compound & space group & functional & DOS at E$_F$ [per eV per atom] \\
\hline
Ni3Al2 & Fdd2 & DFT-r2SCAN & 0.51 \\
FeNiIr$_6$ intermetallic & P4/mmm & DFT-r2SCAN & 0.98 \\
ScMgFe$_4$ intermetallic & F$\bar{4}$3m & DFT-r2SCAN & 0.66 \\
Ba$_2$ZrO$_3$ (barium zirconium oxide) & Immm & DFT-r2SCAN & 0.12 \\
Ti$_4$SnS$_8$ (titanium tin sulfide) & R$\bar{3}$m & DFT-r2SCAN & 0.47 \\
Cu8Al2Ge & C2/m & DFT-r2SCAN & 0.26 \\
Sr$_2$Pd$_5$In$_4$ intermetallic & Fmmm & DFT-r2SCAN & 0.36 \\
CoZnSn intermetallic & Cmcm & DFT-r2SCAN & 0.22 \\
Tl$_2$Pb$_7$ intermetallic & P$\bar{3}$1m & DFT-r2SCAN & 0.45 \\
La2Pt3In4 & Pnma & DFT-r2SCAN & 0.44 \\
Pd$_8$InSi$_2$ (palladium indium silicide) & C2/m & DFT-r2SCAN & 0.36 \\
Sc6Cu2O & P21/c & DFT-r2SCAN & 0.13 \\
Ni$_6$Ga$_2$B (nickel gallium boride) & Fm$\bar{3}$m & DFT-r2SCAN & 0.53 \\
Sr$_2$MgPt$_2$In$_3$ intermetallic & Cm & DFT-r2SCAN & 0.40 \\
La2Pt8Ge & Amm2 & DFT-r2SCAN & 0.44 \\
MgIn$_6$Ga intermetallic & P4/mmm & DFT-r2SCAN & 0.34 \\
Y$_2$ScAu$_6$ intermetallic & C2/m & DFT-r2SCAN & 0.50 \\
NaTl intermetallic & Cmcm & DFT-r2SCAN & 0.47 \\
La8Ge3AsTe4 & R-3m & r²SCAN+rVV10 & 0.20 \\
Hf$_3$Ru$_2$Au intermetallic & P4/mmm & DFT-r2SCAN & 0.41 \\
lukkulaisvaaraite (Ag$_2$Pd$_{14}$Te$_9$) & - & DFT-r2SCAN & 0.37 \\
Mg$_2$Pd$_8$Bi intermetallic & C2/m & DFT-r2SCAN & 0.35 \\
La$_2$Ga$_6$Sn intermetallic & P$\bar{3}$m1 & DFT-r2SCAN & 0.37 \\
Au$_6$Ga$_2$Sb (gold gallium antimonide) & C2/m & DFT-r2SCAN & 0.31 \\